DFT results

At the scalar-relativistic MP2 level, the tin–lead neutral-atom pair in isolation (lowest-energy state found, with respect to the isolated atoms) (remark: not checked against measurements) shows an interatomic potential at 0.9 Å of 563.3 eV, an interatomic potential at 1 Å of 357.4 eV and an interatomic potential at 1.1 Å of 227.3 eV.
According to DFT-r2SCAN, the 180° domain wall on (10-10) in R3c LiTaO3 (X wall, +3% biaxial strain perpendicular to the polar axis) (remark: not checked against measurements) has a domain-wall energy of 77.7 mJ/m², a domain-wall motion barrier per unit wall area of 7.5 mJ/m² and a ΔP (across the wall) of 112.2 μC/cm2.
According to HSE06 (partly with r²SCAN force constants) + T-matrix and Boltzmann transport, La_B in c-BP (neutral, La relaxed off-center, defect concentration 1 × 10²⁰ cm⁻³, 300 K, RTA) (remark: the same calculation in r2SCAN missed its lab check; from a small supercell, whose images affect the defect strongly; rough, as an atom is too loosely held to be harmonic; the force constants are rough) has a cut-off frequency below which phonon modes account for 50% of the lattice heat conduction of 6.2 THz and a cutoff phonon mean free path for 50% accumulation of κ_lat of 63 nm.
At the HISS level, an O vacancy with added N near the interface of amorphous HfO2 on amorphous In2O3 (0.0 Å into the amorphous HfO2 from interface 1) (remark: one site in one model; a lower structure may be missing; not checked against measurements) shows an energy released on binding a free N atom, with the Fermi level at the conduction-band minimum of amorphous In2O3 of 4.03 eV.
At the PBE0-D3(BJ)//ωB97X-D3(BJ) level, the gas-phase dissociation ZrCp(NMe2)2 → ZrCp(NMe2) + NMe2 (remark: not checked against measurements) shows a bond dissociation energy at 0 K of 3.68 eV.
At the DFT-r2SCAN level, the 81 O atoms in a-InZnO (In:Zn = 1:3) (quenched structure 3, no defects) (remark: not checked against measurements; a learned potential made the glass) shows an initial-state O 1s core-electron binding energy (CEBE) relative to the mean of all O atoms, averaged across the 25 with bonds to 2 In and 2 Zn of 0.10 eV, an initial-state O 1s core-electron binding energy (CEBE) relative to the mean of all O atoms, averaged across the 30 with bonds to 1 In and 3 Zn of 0.06 eV and a mean initial-state O 1s BE shift of the 16 atoms with 4 Zn nearest neighbors (vs. the overall O mean) of -0.16 eV.
According to ωB97M-V//ωB97X-D3(BJ), gaseous PdF3⁻ (singlet, anion of: palladium trifluoride) has an electronic energy of the triplet state with respect to the singlet state of 0.30 eV.
At the DFT-r2SCAN level, vacancy-assisted diffusion of substitutional Mn on Ti sites in C54 TiSi2 (path: the lowest for long-range travel along one line) (remark: a rival form or path lies close; not checked against measurements) shows a volume of migration, defined as +∂Em/∂p of 9.4 Å3, a strain derivative of the migration barrier for biaxial strain in the (001) plane (tensile positive) of -146 meV/% and a slope of the hopping barrier versus tensile strain for uniaxial loading along [100] of -73 meV/%.
At the PBE0-D3(BJ) level, gaseous AsCl2(NH2) shows a minimum As-Cl distance from the central atom to a ligand of 2.174 Å, a longest As–Cl distance from central atom to ligand of 2.213 Å, an interatomic distance between the central arsenic atom and the nitrogen atom of the ligand of 1.812 Å, an intrinsic atomic orbital charge on the central As of 0.89 e and an atoms-in-molecules (AIM) charge of the central As atom of 1.45 e.
According to RPBE//rev-vdW-DF2, the reaction of adsorbed H2O with adsorbed I to form adsorbed HI and adsorbed OH on the Al-terminated (110) facet of Al3Ti (remark: a lower minimum lies just before the saddle) has an activation energy relative to the separately adsorbed reactants of 0.74 eV.
According to DFT-r2SCAN, antipolar orthorhombic (Pbca) HfO2 with Sn on 3.12% of the cation sites and uncompensated vacancies on 3.12% of the O sites (stress-free, one quasi-random Hf31SnO62 cell) (remark: not checked against measurements) has an energy relative to the polar orthorhombic Pca2_1 phase of -5.4 meV per formula unit.
According to DFT-PBEsol, the perovskite phase of PbTiO3 ((001) layer biaxially strained by -3%, P4mm space group, pseudocubic a axis no longer than b) (remark: the same calculation in PBEsol on the r2SCAN+rVV10 structure missed its lab check; functionals give different forms of the perovskite cell) has an ε∞ along a of 7.24, an ε^∞_bb of 7.24 and an ε∞ (E ∥ c) of 6.68.
According to r²SCAN+rVV10, an La_Hf–V_O pair at the 180° domain wall lying in the (100) plane of the polar o-phase (Pca2₁) of HfO2 (same sign of tetragonal distortion in both domains, no polar-layer offset, defect of charge +1 at fractional coordinates (0.5, 0, 0.5) and (0.25, -0.25, 0.25) of the paraelectric parent, 3-coordinated oxygen site, wall area 51 Å² per defect) (remark: not checked against measurements; the defect changes its form as the wall passes; uncorrected for its images' field, which can attract the wall) has a magnitude of the energy change of the defect from one domain to the other of 0.960 eV.
According to DFT-r2SCAN, a Ga atom (bonded to 4 O; 2.59 Å from the defect) at interstitial H (charge +1; as a hydroxyl; nearest metals Ga at 2.4 Å, Ga at 2.6 Å, Zn at 2.7 Å, Zn at 2.9 Å and In at 3.2 Å) in amorphous InGaZnO4 with a low mass density of 4.75 g cm⁻³ (remark: such values missed their lab check; a learned potential made the glass) has a gallium-71 quadrupolar coupling C_Q of 14.9 MHz and an EFG asymmetry parameter η of 0.87.
According to DD-r²SCAN, the H_i–Al_Hf center in ordered Hf0.5Zr0.5O2 in Pc (alloy with ordered site occupancies, energetically preferred defect structure taken separately for each charge) (remark: not checked against measurements) has a lowest eigenvalue of the elastic dipole tensor in charge state -2, with the Fermi level at the VBM (positive for lattice expansion) of -3.6 eV, a middle eigenvalue of the elastic dipole tensor, charge state -2, EF at the valence band maximum (positive for lattice expansion) of -1.3 eV and a highest elastic dipole principal value for the defect with charge -2, Fermi level at the top of the valence band (expansion positive) of 11.0 eV.
According to r²SCAN-D4//ωB97X-D3(BJ), the gas-phase abstraction SnCl4 + H → SnCl3 + HCl (remark: the same calculation in ωB97M-V missed its lab check on activation energies) has an activation enthalpy ΔH‡ at 298 K for the doublet pathway from isolated reactants of -3.2 kJ mol⁻¹.
At the transition-state theory on rev-vdW-DF2//r²SCAN+rVV10 level, the reaction MoO2Cl2 → MoO2Cl* + Cl* at a full inhibitor layer of 3-hexyne (bound by hexyne → C6H9* + ½ H2; 3.2 per nm²) on bare Ru(0001) (1.57 nm² cell, gas at 10 Pa) (remark: not checked against measurements; no saddle was found; the product can fall back, so it assumes a further step that takes 1 s; the products lie above the transition state; with estimated vibrations) shows a log10(r_net / s⁻¹) per site at 250 °C, competing reactions neglected of -17.2, a log10(r_net / s⁻¹) per site at 400 °C, competing reactions neglected of -16.4 and a log10(r_net / s⁻¹) per site at 550 °C, competing reactions neglected of -15.9.
At the ωB97X-D3(BJ) level, gaseous GaH3(PMe3) (name: trihydrido(trimethylphosphine)gallium) shows a Ga–H interatomic distance (central atom to ligand) of 1.585 Å, a Ga-P internuclear distance of 2.415 Å, a θ(H–Ga–H) of 117 deg and an angle between the Ga–H and Ga–P bonds of 100 deg.
According to DFT-HSE06, a peroxide defect (q = +2) formed by hole self-trapping in amorphous In-Zn oxide with In:Zn = 1:2 (averaged over VBM sites) (remark: a learned potential made the glass; not checked against measurements, and a related check on crystals missed) has a trap depth Ec − Et (2+/0) of 1.38 eV and a trap level Et − Ev (2+/0) of 0.67 eV.
At the RPBE//PBE0-D3(BJ) level, the gas-phase reaction Co2Cl4 → 2 CoCl2 (remark: not checked against measurements; a ground state's spin is unsure) shows an enthalpy change of dissociation at 298 K of 81.5 kJ mol⁻¹.
According to LAK on r²SCAN geometries, an O atom (bonded to 1 In and 3 Zn; 2.78 Å from the defect) at an O vacancy holding two H (charge 0; as two H on metals; the missing O was bonded to 1 In and 3 Zn; nearest metals Zn at 2.0 Å, Zn at 2.1 Å, In at 2.4 Å, Zn at 2.6 Å and Zn at 2.6 Å) in a-InZnO (In:Zn = 1:5) (remark: such values missed their lab check; a learned potential made the glass) has a ¹⁷O quadrupolar coupling constant C_Q of 3.04 MHz.
According to r²SCAN+rVV10, magnesium cluster (n = 6) on a monolayer WSe2 support (remark: this method missed its lab check; reactions weren't searched for, so a lower one may exist) has an energy difference E(surface bonds broken) − E(lowest intact form) of -0.99 eV.
At the ωB97M-V/SMD//B3LYP-D4 level, the reaction of HCl with Sc(OH)F(H2O)–OSc(OH)2(H2O) (model compound for Sc2O3) that cleaves the Sc–O linkage in aqueous solution (alternative to the lowest reaction path found, bond from metal to entering group formed first, 3 extra explicit waters, c(etchant) = 1 mol/L, etchant fragments already together) (remark: this method missed its lab check; the vibrations don't confirm a saddle; the metal has fewer neighbors than in many solids, so may react far more easily than its film; the metal may hold too few waters; ωB97M-V's barriers on metals are below measured ones; forms with a further bridge, which can be much lower, were left out) shows a Gibbs free energy of activation ΔG‡ at 25 °C for the greatest climb from the reactants or any previously reached minimum of 64.8 kJ mol⁻¹.
According to ωB97M-V//ωB97X-D3(BJ), the gas-phase dissociative electron attachment e⁻ + GaH2(NEtMe) → GaH(NEtMe) + H⁻ (remark: not checked against measurements) has an Eth (thermochemical, 0 K) of 2.71 eV.